Calculated properties

N vacancy near the interface of SiO2 on Si3N4 (model 2), 6.3 Å into the amorphous Si3N4 from interface 2, at a site bonded to 3 Si by r²SCAN (remark: one site in one model; a metastable level in HSE06; the glass itself may hold the carrier; the same calculation in HSE06 missed its lab check) => transition level above valence band of amorphous Si3N4 (+2/0) 0.79 eV